DFT results

[GGA-PBEsol] VFe₄AlSi₂ [R3m, rhombohedral], -2.4% uniaxial strain parallel to [0001]: density of states within about 0.4 eV of the Fermi energy = 0.504 states/eV per atom, E_strain = 7.702 meV per atom, uniaxial stress σ (positive in tension) = -9.843 GPa
[GGA-PBEsol] TaIrGe [P4/nmm, tetragonal]: density of states within about 0.4 eV of the Fermi energy = 0.338 states/eV per atom, relative energy vs. F4̄3m ordering = 305.6 meV per atom
[GGA-PBEsol] Ni4Co4Si3Ge [Pm]: density of states within about 0.4 eV of the Fermi energy = 0.809 states/eV per atom
[HSE06+D3(BJ)] Cu₂SnTe₃ [P2₁/m, monoclinic], in the Cu₂TiTe₃ lattice: density of states within about 0.4 eV of the Fermi energy = 0.345 states/eV per atom
[r²SCAN] Fe₁₀SnPb [C2/m, monoclinic]: density of states within about 0.4 eV of the Fermi energy = 0.615 states/eV per atom, DOS spin polarization near E_F = -47.77 %, maximum site-projected spin moment = 2.885 Bohr magnetons
[HSE06+D3(BJ)] C₁₂H₁₂Br₄CuN₂ [P1̄, triclinic] (remark: doubtful: a missing or small moment may come from starting with too little spin, or none): density of states within about 0.4 eV of the Fermi energy = 0.070 states/eV per atom
[LDA (VWN)] Fe2RuNi2Cu [C2], spins parallel: density of states within about 0.4 eV of the Fermi energy = 1.140 states/eV per atom, DOS spin polarization near E_F = -2.58 %, maximum site-projected spin moment = 2.232 Bohr magnetons
[LDA] YNi₄B [P6/mmm, hexagonal], under 10 GPa: density of states within about 0.4 eV of the Fermi energy = 0.534 states/eV per atom